Computed values

We ran PBEsol on Hf2ZrCN2 in Pm and found that its average DOS within approximately ±0.4 eV of the Fermi level is 0.269 states/eV per atom.
We ran PBEsol on NbZrSi2O8 in I-4m2 and found that its average DOS within approximately ±0.4 eV of the Fermi level is 0.238 states/eV per atom.
When ZrTi2N3 in P-3m1 (P3m1 atomic arrangement with 33% mixed pairs) is calculated with PBEsol, the average DOS within approximately ±0.4 eV of the Fermi level is 0.368 states/eV per atom and the relative energy taking the P-3m1 atomic ordering with 33% unlike-species pairs as zero is 0.001 meV per atom.
When Ti3Mo3Al2C4 in P3m1 is calculated with WC, the average DOS within approximately ±0.4 eV of the Fermi level is 0.498 states/eV per atom.
We ran PBE on CoGa3 in P4_2/mnm (uniaxial strain ε = -1.5% along [001]) (remark: doubtful: the average over energy may be far from the value at the Fermi level itself, and can even change the other way) and found that its average DOS within approximately ±0.4 eV of the Fermi level is 0.376 states/eV per atom.
We ran PBE on NiAg9Al2 in P-3m1 (at 2.5 GPa) and found that its average DOS within approximately ±0.4 eV of the Fermi level is 0.396 states/eV per atom.
When ZrTaNb4N6 in C2/m ((100) biaxial strain, ε_∥ = +2%, ε_⊥ = 0) is calculated with r²SCAN, the average DOS within approximately ±0.4 eV of the Fermi level is 0.297 states/eV per atom, the elastic strain energy is 17.59 meV per atom and the average in-plane stress (σ_xx + σ_yy)/2 (tensile > 0) is 12.62 GPa.
When TiMoS3Se in P3m1 is calculated with r²SCAN, the average DOS within approximately ±0.4 eV of the Fermi level is 0.219 states/eV per atom.
When TiMoTe4 in P2_1/m ((001) biaxial strain, ε_∥ = +3%, ε_⊥ = 0) is calculated with SCAN, the average DOS within approximately ±0.4 eV of the Fermi level is 0.402 states/eV per atom.
We ran PW91 on AuCuSn2 in R-3 (biaxially strained by +1% in the (0001) plane) and found that its average DOS within approximately ±0.4 eV of the Fermi level is 0.359 states/eV per atom, its elastic strain energy is 1.445 meV per atom and its average in-plane stress (σ_xx + σ_yy)/2 (tensile > 0) is 1.098 GPa.
We ran PBE on Co3NiSi8 in Pm-3m (remark: doubtful) and found that its average DOS within approximately ±0.4 eV of the Fermi level is 0.301 states/eV per atom.
When Fe3PtPd4Ni4 in Pmm2 (+0.75% shear strain between [100] and [010]) is calculated with AM05, the average DOS within approximately ±0.4 eV of the Fermi level is 0.963 states/eV per atom, the spin polarization near the Fermi level is -57.85 % and the maximum site-projected spin moment is 3.278 μB.
When TaSi7C4Ge4 in P3m1 is calculated with PBE, the average DOS within approximately ±0.4 eV of the Fermi level is 0.302 states/eV per atom.
When ordered Mg0.625Hg0.375 in P6_3/mcm (under +4.5% shear between [1-100] and [11-20]) is calculated with PBE (remark: doubtful), the average DOS within approximately ±0.4 eV of the Fermi level is 0.319 states/eV per atom and the elastic strain energy is 3.633 meV per atom.
When TaNbCo3Ga in P-6m2 is calculated with r²SCAN, the average DOS within approximately ±0.4 eV of the Fermi level is 1.189 states/eV per atom.
We ran PBE+D3(BJ) on Al2B4N5As in P3m1 (pressurized to 1.5 GPa) and found that its average DOS within approximately ±0.4 eV of the Fermi level is 0.157 states/eV per atom.